{"formula": "TiSiC2", "sg": "P3m1, No. 156", "case": "biaxially strained by +3% in the (0001) plane", "xc": "MACE-MPA-0+D3(BJ) (machine-learned potential)", "energy relative to the unstrained cell [meV/atom]": 23.84, "mean in-plane stress, positive in tension [GPa]": 10.28}
{"formula": "ZnSiN2", "sg": "R3m, No. 160", "case": "(0001) biaxial strain, ε∥ = +1.5%, ε⊥ = 0", "xc": "MACE-MPA-0 (machine-learned potential)", "energy relative to the unstrained cell [meV/atom]": 5.878, "mean in-plane stress, positive in tension [GPa]": 5.611}